Q: What does LDA give for a 4-layer stack of MoSi2N4 in AbBcBbA CaAbAaC AbBcBbA BcCaCcB stacking (atomic planes listed from the bottom, A/B/C for anions and a/b/c for cations) (remark: not checked against measurements)?
A: The spacing between the facing atomic planes of layers 1 and 2 (from the bottom) is 2.997 Å, the spacing between the facing atomic planes of layers 2 and 3 (from the bottom) is 2.995 Å and the spacing between the facing atomic planes of layers 3 and 4 (from the bottom) is 2.998 Å.

Task: estimate the optB86b-vdW result for a 5-layer stack of InSe in AbbA BccB CaaC BccB CaaC stacking (atomic planes listed from the bottom, A/B/C for anions and a/b/c for cations) (remark: not checked against measurements; sensitive to the choice of valence shells).
Answer: spacing between the facing atomic planes of layers 1 and 2 (from the bottom) 3.011 Å, spacing between the facing atomic planes of layers 2 and 3 (from the bottom) 3.008 Å, spacing between the facing atomic planes of layers 3 and 4 (from the bottom) 3.008 Å and spacing between the facing atomic planes of layers 4 and 5 (from the bottom) 3.011 Å

Q: What does rev-vdW-DF2 give for 4-layer GaS with stacking sequence AbbA-BccB-CaaC-BccB (atomic planes listed from the bottom, A/B/C for anions and a/b/c for cations) (remark: not checked against measurements)?
A: The spacing between the facing atomic planes of layers 1 and 2 (from the bottom) is 3.115 Å, the spacing between the facing atomic planes of layers 2 and 3 (from the bottom) is 3.107 Å and the spacing between the facing atomic planes of layers 3 and 4 (from the bottom) is 3.115 Å.